Computed values

| Compound | Symmetry | System | Method | Remark | Formation enthalpy [eV] |
|---|---|---|---|---|---|
| antifluorite sodium telluride | - | neutral interstitial sodium (Naᵢ), 24-atom cell, Te-rich | PBE | doubtful: it includes the strain energy of another functional's geometry | 2.49 |
| Ta2WMoP4 | Amm2 | neutral Ta vacancy (site 1 of 2), 24-atom cell, from the pure elements | PBE | doubtful: it includes the strain energy of another functional's geometry | 3.27 |
| orthorhombic silicon diphosphide | Pbam, no. 55 | neutral interstitial silicon (Siᵢ), 48-atom cell, P-rich | LAK | doubtful: it includes the strain energy of another functional's geometry | 4.17 |
| trigonal NbWS₃Te | P3m1, no. 156 | neutral tungsten vacancy (V_W), under +0.8% of biaxial strain in the (0001) plane (on the ordered crystal's own axes), 24-atom cell, from the pure elements | rev-vdW-DF2 | - | 3.05 |
| orthorhombic NbTi₃O₈ | Pmm2, no. 25 | neutral oxygen vacancy (V_O) (site 5 of 6), 24-atom cell, from the pure elements | LDA | doubtful: it includes the strain energy of another functional's geometry | 6.13 |
| hexagonal LaPd₂Ga₃ | P6/mmm, no. 191 | neutral gallium vacancy (V_Ga), 36-atom cell, from the pure elements | PBEsol | - | 1.63 |
| rhombohedral RuPdSi₄ | R3̄m, no. 166 | neutral hydrogen in an interstitial position (Hᵢ), 24-atom cell, from the pure elements | LDA | doubtful: it includes the strain energy of another functional's geometry | 0.02 |
| hexagonal ordered Ta₀.₈Nb₀.₂N | P6̄m2, no. 187 | neutral tantalum vacancy (V_Ta) (site 1 of 2), 40-atom cell, from the pure elements | PBE | doubtful: it includes the strain energy of another functional's geometry | 3.22 |
| BiScSTe2 | R3m | neutral S vacancy (6-fold site), 30-atom cell, from the pure elements | PET-OMat-S (machine-learned potential) | doubtful: it includes the strain energy of another functional's geometry | 3.60 |
| tetragonal Ru₂Al₃ | I4/mmm, no. 139 | neutral aluminum vacancy (V_Al) (next to 6 Al and 8 Ru), 45-atom cell, Ru-rich | LAK | doubtful: it includes the strain energy of another functional's geometry | 3.02 |
| δ-Pd₂Al₃ | - | neutral aluminum antisite on the palladium site (Al_Pd), 30-atom cell, Al-rich | PET-MAD-S 1.6 (machine-learned potential) | - | 0.07 |
| cubic niobium-tin | - | neutral tin antisite on the niobium site (Sn_Nb), 32-atom cell, Nb-rich | optB88-vdW | doubtful: it includes the strain energy of another functional's geometry | 0.81 |